Calculated properties

Q: What does DFT-LDA give for a two-dimensional crystal of MoSe<sub>2</sub> (-2.4% uniaxial strain in its plane, at right angles to a shortest lattice vector) (remark: without LO-TO splitting)?
A: The highest zone-center phonon is 361 cm-1.

Task: estimate the DFT-LDA result for CuCrSeTe [P3m1, no. 156].
Answer: magnetic moment 0.8 μB/atom

Task: estimate the DFT (PBE) result for CoGe2TeO6 [Fm-3m].
Answer: calculated band gap 0.0 eV

Task: estimate the AM05 result for SiZrCN [P4/mmm, no. 123].
Answer: calculated band gap 0.0 eV

Task: estimate the DFT (PBEsol) result for GeSiO4 [I41md] (-1% uniaxial strain along [110]).
Answer: electron effective mass 0.34 m_e

Q: What does MACE-MPA-0 (machine-learned potential) give for ordered Sn<sub>0.3</sub>Si<sub>0.7</sub> [R3m, no. 160]?
A: The elastic constant C44 is 28.57 GPa.

Task: estimate the mBJ result for Ca3HfTi2O9 [P-3m1] (on the lattice of Sr3HfTi2O9).
Answer: hole mass (harmonic mean over directions) 1.540 m_e

Task: estimate the DFT (PBE) result for SnNiSe [P2<sub>1</sub>3, no. 198] (-3% biaxial strain in the (111) plane).
Answer: volume 18 Å³/atom

Q: What does DFT (PBEsol) give for ZnLiP [F-43m, no. 216]?
A: The electron effective mass is 0.31 m_e.

Task: estimate the PET-OMat-S (machine-learned potential) result for Ti<sub>2</sub>MoC<sub>2</sub>Si [P-6m2, no. 187].
Answer: formation energy -0.7 eV/atom

Task: estimate the DFT (PBEsol) result for TiGeO<sub>4</sub> [Cmmm, no. 65].
Answer: formation energy -2.5 eV/atom

Q: What does DFT (PBEsol) give for In2Ga3As5 [R3m] (+1% biaxial strain in the (0001) plane)?
A: The lattice constant a is 4.166 Å, the lattice constant c is 50.41 Å, the density is 5.348 g/cm³, the mean distance to the nearest neighbour is 2.493 Å, the shortest distance from In to its first shell of neighbours is 2.591 Å and the longest distance from In to its first shell of neighbours is 2.634 Å.

Task: estimate the HSE06@PBE result for SnGeSSe [Pm] (+1.5% shear strain between [010] and [100]).
Answer: calculated smallest direct gap 1.328 eV

Task: estimate the DFT (PBEsol) result for NbTi<sub>5</sub>N<sub>6</sub> [P-3m1, no. 164].
Answer: volume 10 Å³/atom

Task: estimate the MACE-MPA-0 (machine-learned potential) result for ZnGeO2 [Cmc21] (remark: doubtful: it includes the strain energy of another functional's geometry).
Answer: formation energy -1.2 eV/atom

Q: What does DFT (PBEsol) give for PdNi [P-6m2] (+1.5% biaxial strain in the (10-10) plane)?
A: The lattice constant c is 4.237 Å, the density is 10.56 g/cm³, the mean distance to the nearest neighbour is 2.613 Å, the shortest distance from Pd to its first shell of neighbours is 2.613 Å, the longest distance from Pd to its first shell of neighbours is 2.700 Å and the strain normal to the (10-10) plane is -1.535 %.

Q: What does MACE-MPA-0 (machine-learned potential) give for InHf<sub>3</sub>N<sub>4</sub> [Pm-3m, no. 221]?
A: The volume is 12 Å³/atom.

Task: estimate the SevenNet-l3i5 (machine-learned potential) result for ordered Zr<sub>0.25</sub>Ti<sub>0.75</sub>S<sub>2</sub> [C222, no. 21].
Answer: lowest optical phonon at the zone centre (negative if imaginary) -93.16 cm⁻¹

Task: estimate the GW (G0W0 from PBEsol) result for akimotoite (MgSiO<sub>3</sub>) (-3% biaxial strain in the (0001) plane).
Answer: calculated band gap 9.0 eV
When unstrained MgSiO3 (enstatite, Pbca) is measured, the band gap is 8.8 eV (300 K, normal-incidence specular reflectance).

Task: estimate the DFT (PBEsol) result for Sn3GeSi2N8 [Imm2] (-2.4% biaxial strain in the (010) plane, other dimensions held).
Answer: electron effective mass 0.23 m_e

Task: estimate the DFT (PBEsol) result for SmLa [Pm-3m].
Answer: density of states within about 0.2 eV of the Fermi level 5.275 states/eV per atom, mean Fermi velocity 1.021 10⁵ m/s, spin polarisation near the Fermi level 82.08 %, largest spin moment on one atom 5.631 μB and energy relative to the P4/mmm structure 61.26 meV/atom

Task: estimate the PW91 result for AlNi<sub>2</sub>As [Pmc2<sub>1</sub>, no. 26] (+3% biaxial strain in the (100) plane).
Answer: density of states within about 0.2 eV of the Fermi level 0.413 states/eV per atom, energy relative to the unstrained cell 10.22 meV/atom and mean in-plane stress, positive in tension 3.810 GPa

Task: estimate the LAK result for ordered RuGe<sub>0.75</sub>Si<sub>0.25</sub> [R3, no. 146] (remark: doubtful: the gap is so narrow that the bands may be inverted).
Answer: electron effective mass 1.34 m_e

Q: What does LAK give for ZnHfP2 [R3m]?
A: The electron effective mass is 0.87 m_e.